Formula  Symmetry  Method  Density of electronic states g(E) within roughly 0.4 eV on either side of the Fermi level [states/eV per atom]
Ta2Zr4C5  C2/m  LDA  0.284